Computed values

DFT (PBEsol) gives the (001) face of AuCZr<sub>2</sub> (#63) (4.7 Å film) a work function of 3.7 eV.

r2SCAN meta-GGA gives the (100) face of AlCaIr<sub>2</sub>Nb (#119) (4.1 Å film) a work function of 3.8 eV.

SOGGA gives a (110) surface slab of CoGaMnPt (about 8 Å thick) a work function of 4.8 eV.

mBEEF predicts that the (10-10) surface of Ru2RhAl3 (P-3m1) (7.3 Å film) has a work function of 4.5 eV.

r2SCAN meta-GGA predicts that the (110) face of MgNi<sub>4</sub>Sc<sub>5</sub> (#123) (6.7 Å film) has a work function of 3.5 eV.

HSE06 hybrid DFT predicts that the (010) face of Al<sub>2</sub>Cu (#11) (9.7 Å film) has a work function of 4.3 eV.

r²SCAN+SOC predicts that the (11-20) face of CaRh<sub>4</sub>Sn<sub>2</sub>Y (#187) (8.9 Å film) has a work function of 3.9 eV.

r2SCAN meta-GGA gives the (111) face of dinickel silicide (#225) (9.1 Å film) a work function of 4.6 eV. Measurements on Ni2Si (Pnma) find a work function of 4.94 eV.

DFT (PBEsol) gives the (101) face of Ta<sub>2</sub>W<sub>3</sub> (#123) (12.5 Å film) a work function of 3.9 eV.

DFT (PBEsol) predicts that the (11-20) face of Ni<sub>2</sub>SbSc (#194) (10.5 Å film) has a work function of 4.3 eV.

v2-sregTM predicts that the (010) face of As<sub>2</sub>CrMo (#26) (12.5 Å film) has a work function of 3.5 eV.

r2SCAN meta-GGA gives the (100) face of Mo<sub>5</sub>Ta<sub>3</sub> (#107) (11.2 Å film) a work function of 4.6 eV.

HSE12+SOC gives the (010) face of Al<sub>2</sub>In<sub>3</sub>P<sub>5</sub> (#12) (7.5 Å film) (remark: doubtful: this k-mesh is coarse for a metal) a work function of 5.0 eV.

r2SCAN meta-GGA gives the (110) face of MgRhSb (#216) (13.1 Å film) a work function of 4.2 eV.

r2SCAN meta-GGA predicts that the (10-10) face of MgNi (#194) (4.3 Å film) has a work function of 3.7 eV.

HSE06 hybrid DFT gives the (100) face of AlCaPt<sub>2</sub>Sc (#119) (12.5 Å film) a work function of 3.4 eV.

DFT (PBEsol) gives the (10-10) surface of IrZnGa (P-62m) (20.5 Å film) a work function of 4.7 eV.

DFT (PBEsol) predicts that the (010) face of AgCu<sub>6</sub> (#71) (3.5 Å film) has a work function of 4.7 eV.

HISS gives the (11-20) surface of InAu2Sb (R-3m) (6.3 Å film) (remark: doubtful: the cell's symmetry or starting geometry may have kept it from a lower structure) a work function of 4.9 eV.

SG4 gives a nanosheet of S<sub>2</sub>Se<sub>4</sub>Sn<sub>2</sub>Ta (#12) (1 layer) a work function of 5.2 eV.

r²SCAN+SOC gives the (110) face of Al<sub>4</sub>PdY<sub>5</sub> (#123) (10.0 Å film) a work function of 3.3 eV.

HSE06 hybrid DFT gives arsenic substituting for silicon (As<sub>Si</sub>) in a sheet of silicon monophosphide (1 in 32) a work function of 4.6 eV.

HISS predicts that the (010) surface of WV2IrO8 (Imm2) (9.9 Å film) (remark: doubtful: this k-mesh is coarse for a metal) has a work function of 5.9 eV.

r²SCAN+SOC gives the (100) face of Sb<sub>2</sub>SnSr<sub>2</sub> (#127) (8.2 Å film) a work function of 2.7 eV.